Computed values

Within PBEsol, GdCu2In (Fm-3m) (remark: without LO-TO splitting) is found to have a highest Γ-point phonon frequency of 159 cm-1. orthorhombic Al2NP (Pmc21, no. 26) (P = 12 GPa) was studied in PBEsol (remark: without LO-TO splitting), where its highest Γ-point phonon frequency equals 744 cm-1. orthorhombic Zr2Pb2CGe3 (Pmm2, no. 25) was studied in PBEsol (remark: without LO-TO splitting), where its highest Γ-point phonon frequency equals 587 cm-1. Within PET-OMat-S (machine-learned potential), orthorhombic V2B3 (Cmcm, no. 63) (+1% [100] uniaxial strain) (remark: without LO-TO splitting) is found to have a highest Γ-point phonon frequency of 913 cm-1. Within PBEsol, tetragonal Ge3S2Se (P4/mmm, no. 123) (remark: without LO-TO splitting) is found to have a highest Γ-point phonon frequency of 232 cm-1. Within r2SCAN, monoclinic LaAlTe2 (Pm, no. 6) (-1.2% [001] uniaxial strain) (remark: without LO-TO splitting) is found to have a highest Γ-point phonon frequency of 283 cm-1. tetragonal ZnIn2 (I4/mcm, no. 140) was studied in HSE06 (remark: without LO-TO splitting), where its highest Γ-point phonon frequency equals 160 cm-1. Within r2SCAN, Al4P3Sb (Amm2) (-3.6% uniaxial strain along [100]) (remark: without LO-TO splitting) is found to have a highest Γ-point phonon frequency of 437 cm-1.